DFT results

With r2SCAN, we obtain for Co₂PI (P-6m2) (lattice fixed to that of Mn₂PI) a DOS within ~0.2 eV of E_F of 0.424 states/eV per atom, an avg. Fermi velocity v_F of 3.438 10⁵ m/s, a spin polarization P close to the Fermi level of 84.22 % and a maximum spin magnetic moment on a single atom of 1.855 μB.
Calculations on ordered Hf₀.₇₅Zr₀.₂₅O₂ (C222) with PBEsol (remark: doubtful) yield a hole conductivity effective mass (directional harmonic mean) of 1.089 m_e.
Calculations on MgCd₂SnO₄ (Amm2) with MACE-MPA-0+D3(BJ) (machine-learned potential) (remark: doubtful: it relaxed to a cell whose proportions differ from the given one's by over 8%) yield a frequency of the lowest Γ-point optical mode (negative values denote imaginary frequencies) of 32.61 cm⁻¹.
With revPBE, we obtain for ordered Si₀.₂₅Ge₀.₇₅ (P-4m2) (-1% isotropic strain within the (001) plane) (remark: doubtful: it includes the strain energy of another functional's geometry) a strain energy E_s of 9.009 meV atom⁻¹.
With PET-OMat-S (machine-learned potential), we obtain for Mg₃PCl₃ (Pm-3m) a formation energy of -1.49 eV/atom.
Calculations on AgHgPS3 (Cc) with HSE06@PBE yield a calculated electronic band gap of 1.94 eV.
Calculations on Sc4YInN6 (Pm) with r2SCAN yield a conduction-band effective mass of 0.31 m_e.
Calculations on ordered Hf₀.₅Zr₀.₂₅Ti₀.₂₅O₂ (P-4m2) with PBEsol yield a volume per atom of 10.6 Å^3/atom.